According to r²SCAN, an O atom (bonded to 1 In, 1 Ga and 1 Zn; 2.69 Å from the defect) at interstitial H (charge -1; as a hydroxyl; nearest metals Zn at 2.4 Å, Zn at 2.5 Å, Ga at 2.5 Å, Ga at 2.5 Å and In at 2.8 Å) in amorphous form of InGaZnO4 (remark: such values missed their lab check; a learned potential made the glass; metals trap two of the electrons, and in HSE06 such forms are almost never as stable as charge +1) has a quadrupole coupling C_Q of ¹⁷O of 5.46 MHz and a field-gradient asymmetry η of 0.13.
At the RPBE-D3//r2SCAN+rVV10 level, CF2 on fluorinated rutile TiO2(110) (5.2 terminal F and 5.2 bridging F per nm²) (coverage 0.87 per nm², intact) (remark: not checked against measurements; depends on the slab's thickness; the surface is metastable, as it has a lower form; at best metastable, as a reacted form is lower in r2SCAN+rVV10) shows an adsorption energy (negative if bound) of 0.09 eV.
According to PBE0-D3(BJ)/SMD//B3LYP-D4, Si–O bond rupture in Si(OH)3-OH on reaction with HF in aqueous medium (2 further explicit waters, etchant at 1 mol/L, associative path) (remark: this method missed its lab check) has a Gibbs energy of the reactant complex relative to the separated reactants (25 °C) of 19.8 kJ/mol, a Gibbs energy of the first transition state relative to the separated reactants (Si-F forms and 2 H transfers, 25 °C) of 66.6 kJ/mol, a Gibbs energy of the first intermediate relative to the separated reactants (adduct, 25 °C) of 51.8 kJ/mol, a Gibbs energy of the second intermediate relative to the separated reactants (adduct, 25 °C) of 25.9 kJ/mol, a Gibbs energy of the third transition state relative to the separated reactants (Si-O breaks, 25 °C) of 28.6 kJ/mol and a Gibbs energy of the product complex relative to the separated reactants (25 °C) of -4.3 kJ/mol.
At the r2SCAN+rVV10 level, wurtzite ZnO ((0001) film at -2% biaxial strain, single domain) (remark: not checked against measurements) shows an elastic constant C11 of 214 GPa, an elastic constant C12 of 141 GPa, an elastic constant C13 of 129 GPa, an elastic constant C33 of 267 GPa and an elastic constant C44 of 32 GPa.
According to LAK + defect scattering theory, Ag at a substitutional site in Mo (molybdenum) (Im-3m) has a residual resistivity in the dilute limit of 6.26 μΩ cm per at.%.
At the rev-vdW-DF2 level, the reaction Ru(chd)(CO)3* + O* → Ru(cyclo[CH2CHCHCHCHCH])(CO)3* + OH* on Ru(10-11) (chd: 1,3-cyclohexadiene) (remark: a lower path, on which other bonds change too, may exist) shows a C-H distance in the transition state (breaking bond) of 1.53 Å, a H-O distance in the transition state (forming bond) of 1.15 Å, a magnitude of the transition state's imaginary frequency (rigid slab) of 1148 cm-1, a net Bader charge on the adsorbate in the transition state of -1.99 e and a zero-point correction to the forward barrier of -0.16 eV.
According to optB88-vdW//r2SCAN+rVV10, an inhibitor layer of butyltrihydroxysilane (bound by Si(nBu)(OH)3 + NH2* → SiC4H11O3* + NH3) on amorphous Si3N4 surface with 4.3 NH2 nm⁻² and 4.3 NH nm⁻² (1.16 nm² cell) (remark: r2SCAN+rVV10 missed its lab check on layers' densities and losses; one patch of a glass that a learned potential made; the slab has a lower form) has a reaction energy per added molecule (from 0 to 0.9 per nm²) of -1.74 eV, a reaction energy per added molecule (from 0.9 to 1.7 per nm²) of -1.78 eV, a reaction energy per added molecule (from 1.7 to 2.6 per nm²) of -1.61 eV, a reaction energy per added molecule (from 2.6 to 3.4 per nm²) of -1.49 eV and a reaction energy per added molecule (from 3.4 to 4.3 per nm²) of -1.02 eV.
At the r2SCAN ΔSCF on r2SCAN+rVV10 geometries level, a Cl atom (bonded to Al) of intact adsorbed AlCl3 on clean (111) surface of aluminum (coverage 0.91 per nm²) (remark: not checked against measurements; a charge-transfer final state, so the main line may lie higher) shows a core-level Cl 2p3/2 binding-energy shift (relative to Cl bonded to Al in gaseous AlCl3, after adding the adsorbate-free surface's work function) of -3.37 eV and a final-state (screening) part of the Cl 2p3/2 shift (relative to Cl bonded to Al in gaseous AlCl3, after adding the adsorbate-free surface's work function) of -2.04 eV.
According to ωB97M-V//ωB97X-D3(BJ), the gas-phase electron-impact dissociative ionization e + BCl(OH) → B(OH)⁺ + Cl + 2e (remark: not checked against measurements) has a thermochemical threshold energy at 0 K of 12.75 eV.
According to r²SCAN, an O atom (bonded to 1 In, 1 Ga and 1 Zn at 1.83 to 2.13 Å) in non-crystalline In–Ga–Zn oxide with [In]:[Ga]:[Zn] = 2:2:1 (defect-free, quenched sample 5) (remark: such values missed their lab check; a learned potential made the glass) has a quadrupole coupling C_Q of ¹⁷O of 3.91 MHz and a field-gradient asymmetry η of 0.44.
At the DFT-LDA level, CaGeO3 with the perovskite structure (stress-free, space group Pnma, pseudocubic axes a ≤ b ≤ c, single domain at 0 K and fixed strain) (remark: not checked against measurements) shows a permittivity between fields of ±1 MV/cm (along a) of 17.9, a polarization induced by 1 MV/cm (along a) of 1.49 μC/cm² and an energy density stored at 1 MV/cm (along a) of 0.75 J/cm³.
According to PBE0-D3(BJ)/SMD//B3LYP-D4, aqueous-phase Si–N bond rupture by H3PO4 at a corner SiH-NH linkage (silicon nitride modelled as a Si4(NH)6 cage with H on its other corners) (3 further explicit waters, etchant at 1 mol/L, direct path with no adduct) (remark: this method missed its lab check; ωB97M-V's Si-N barriers are far below those from measured etch rates) has a Gibbs energy barrier at 25 °C (largest rise from the reactants or any minimum reached first) of 14.2 kJ/mol and a log10 of the Eyring rate per bond in s⁻¹ (25 °C, 1 mol/L of etchant) of 10.3.